DFT results

formula & symmetry & system & method & remark & surface energy [J/m2] \\
\hline
monoclinic Cu1 Li1 O2 & P2₁/c, No. 14 & (121) surface & r2SCAN+U+rVV10 & - & 1.23 \\
monoclinic In2 Na2 Se6 Si1 & Cc, No. 9 & (111) surface & r2SCAN+rVV10 & - & 0.43 \\
triclinic lithium ditungstate & P-1, No. 2 & (011) surface & r2SCAN meta-GGA & - & 0.38 \\
monoclinic Ag2 Au9 Cu22 Pd3 & C2/m, No. 12 & (001) surface & r2SCAN meta-GGA & - & 0.80 \\
rhombohedral Cu4 Mn1 O2 & R-3, No. 148 & (0001) surface & r2SCAN meta-GGA & - & 0.67 \\
triclinic copper metavanadate & - & (01-1) surface & r2SCAN+U+rVV10 & - & 0.68 \\
CrB-type yttrium monosilicide & - & (010) surface & r2SCAN meta-GGA & - & 1.09 \\
tetragonal barium indate & I4₁22, No. 98 & (211) surface & r2SCAN meta-GGA & - & 0.84 \\
CsBa2AgHg2Te2Se2F2 & Cm & (021) surface & r2SCAN+rVV10 & - & 0.45 \\
orthorhombic Mo4 Ta1 V1 & Cmmm, No. 65 & (110) surface & r2SCAN meta-GGA & - & 3.26 \\
orthorhombic Ir1 O1 Sc3 & Cmcm, No. 63 & (130) surface & r2SCAN meta-GGA & - & 1.28 \\
RbRhS2 & R-3m & (10-11) surface & r2SCAN+rVV10 & - & 0.74 \\
hexagonal In3 Se7 W2 & P-6, No. 174 & (10-12) surface & r2SCAN+rVV10 & may be polar & 0.81 \\
CuInZrSe2S & P-3m1 & (0001) surface, another cut & r2SCAN+rVV10 & - & 0.41 \\
hexagonal In1 Zn1 Zr1 & P6₃/mmc, No. 194 & (10-12) surface & r2SCAN meta-GGA & - & 1.36 \\
Pd2GaSi & P21 & (10-2) surface & r2SCAN meta-GGA & - & 0.89 \\